DFT results

[r²SCAN] Ba2InGa3Sn4 [P-4m2]: V_zz at the Ba nucleus = -0.44 ×10²¹ V/m², Ba-site field-gradient asymmetry parameter = 0.10, Ba NQCC (absolute value) = 2.54 MHz, highest NQR transition frequency for Ba = 1.27 MHz, V_zz at the In nucleus = -5.66 ×10²¹ V/m², In-site field-gradient asymmetry parameter = 0.00
[r2SCAN+rVV10] BaSrMgSb2 [Cmc21]: effective mass of electrons = 0.31 m0
[r²SCAN] WC-type RuB: orbital-resolved DOS at E_F for Ru 4d (eV⁻¹ per Ru atom) = 0.42, orbital-resolved DOS at E_F for B 2p (eV⁻¹ per B atom) = 0.065
[r²SCAN] Zr5Mn4Pd intermetallic [No. 123]: V/N = 18.9 A^3/atom
[HSE06] lithium terbium scandium selenide (Li3TbSc2Se6) [No. 12] (remark: 4f levels left out): calculated minimum vertical gap between the valence and conduction bands = 2.74 eV
[r²SCAN] barium rhodium iridium boride (Ba2Rh2Ir3B4) [No. 69]: V/N = 15.1 A^3/atom
[r2SCAN+rVV10] magnesium aluminum telluride (MgAl2Te4) [No. 82]: V_zz at the Mg nucleus = 0.29 ×10²¹ V/m², Mg-site field-gradient asymmetry parameter = 0.00, Mg NQCC (absolute value) = 1.40 MHz, highest NQR transition frequency for Mg = 0.419 MHz, V_zz at the Te nucleus = -24.3 ×10²¹ V/m², Te-site field-gradient asymmetry parameter = 0.76
[r²SCAN] ThGeS [I4/mmm]: Ge NQCC (absolute value) = 92.7 MHz, highest NQR transition frequency for Ge = 15.1 MHz, V_zz at the S nucleus = -2.28 ×10²¹ V/m², S-site field-gradient asymmetry parameter = 0.00, S NQCC (absolute value) = 3.83 MHz, highest NQR transition frequency for S = 1.91 MHz
[r2SCAN+rVV10] RbAgPuSe2S [No. 11]: V_zz at the S nucleus = -1.41 ×10²¹ V/m², S-site field-gradient asymmetry parameter = 0.14, S NQCC (absolute value) = 2.37 MHz, highest NQR transition frequency for S = 1.19 MHz
[r²SCAN] EuNi2Cu3 intermetallic [No. 191]: wavelength of the reflectance dip = 520 nm, R_min at the reflectivity dip = 52 %
[r²SCAN] CaAgAu2Ga intermetallic [No. 119]: mean atoms-in-molecules (AIM) charge on Ca = 1.48 e, mean atoms-in-molecules (AIM) charge on Ag = -0.06 e, mean atoms-in-molecules (AIM) charge on Au = -0.91 e, mean atoms-in-molecules (AIM) charge on Ga = 0.42 e
[r2SCAN+U+rVV10] cesium potassium molybdenum chloride (Cs2KMoCl6) [No. 225]: V/N = 31.1 A^3/atom
[r²SCAN] LaAg2In3 [Immm]: ħω_p = 3.19 eV, Fermi velocity v_F (rms) = 4.69 ×10⁵ m/s, electrical resistivity times electron MFP = 25.3 ×10⁻¹⁶ Ω m², minimum plasma frequency = 2.76 eV, maximum plasma frequency = 3.86 eV, resistivity × MFP along the best axis = 18.3 ×10⁻¹⁶ Ω m²
[r²SCAN] Ba2Au3InSn4 intermetallic [No. 115]: In NQCC (absolute value) = 191 MHz, highest NQR transition frequency for In = 31.9 MHz
[r²SCAN] lanthanum iridium silicide (LaIr4Si2) [No. 136]: absorptive part ε_2 of the interband dielectric function averaged from 800 to 2500 nm = 21
[r2SCAN+rVV10] ordered Hg0.75Cd0.25S [No. 31]: a-axis electron effective mass = 0.051 m0, b-axis electron effective mass = 0.052 m0, electron effective mass along c = 0.056 m0
[r²SCAN] yttrium rhodium antimonide (YRh2Sb) [No. 11]: Rh–Sb nearest-neighbor distance = 2.71 Å, Y–Rh nearest-neighbor distance = 2.79 Å
[r²SCAN] CrNiPt3 intermetallic [No. 63]: avg. Bader vol. (Cr) = 9.3 Å³, avg. Bader vol. (Ni) = 10.3 Å³, avg. Bader vol. (Pt) = 16.8 Å³
[r2SCAN+U] FeTi(PO4)2 [No. 11]: V_zz at the Fe nucleus = 11.0 ×10²¹ V/m², Fe-site field-gradient asymmetry parameter = 0.04, V_zz at the Ti nucleus = 5.43 ×10²¹ V/m², Ti-site field-gradient asymmetry parameter = 0.67, Ti NQCC (absolute value) = 32.4 MHz, highest NQR transition frequency for Ti = 6.62 MHz
[r2SCAN shifted to the HSE06 gap] Ba3Nb6Si4O26 [No. 189]: index of refraction at 589 nm for light polarized perpendicular to the c-axis = 2.02, refractive index at 589 nm for light polarized along c = 2.16
[r²SCAN] ScZr3Ni8 intermetallic [No. 160]: V/N = 13.7 A^3/atom
[r2SCAN+rVV10] NaAgPuI6 [P312]: formation energy relative to the convex hull = 37 meV/atom, cohesive energy E_c = 2.84 eV per atom, D_calc = 5.49 g cm⁻³, spin-orbit-corrected formation energy per atom = -0.980 eV per atom
[r²SCAN] K2Ag2PbF6 [C2/m]: hole effective mass at 11° from the normal to the ab plane = 1.3 m0, hole effective mass at 11° from the a axis = 6.0 m0, hole effective mass along [010] = 8.8 m0
[r²SCAN] BaYGa2 intermetallic [No. 123]: closest Ga–Ga contact distance = 2.90 Å, Y–Ga nearest-neighbor distance = 3.07 Å, Ba–Ga nearest-neighbor distance = 3.58 Å